DFT-PBE run on Al2CoIr (P2_1, #4) finished: volume = 13.4 Å³ per atom